| formula | system | functional | remark | shortest adsorbate–surface Ga–O distance (Ga of the adsorbate, O of the surface) [Å] | precursor Ga height relative to the top of the undisturbed layer (highest heavy atom) [Å] | Q_Bader(adsorbate) [e] |
|---|---|---|---|---|---|---|
| amorphous SiO₂ film surface with an areal OH density of 4.1/nm² | GaCl3 adsorbed on a full inhibitor layer of (dimethylamino)trimethylsilane (bound by SiMe3(NMe2) + H* → SiC3H9* + C2H7N; 2.8 per nm²), less one molecule per cell,, supercell area of 1.45 nm² | r2SCAN+rVV10 | one patch of a glass that a learned potential made; the slab has a lower form | 2.01 | -0.3 | -0.08 |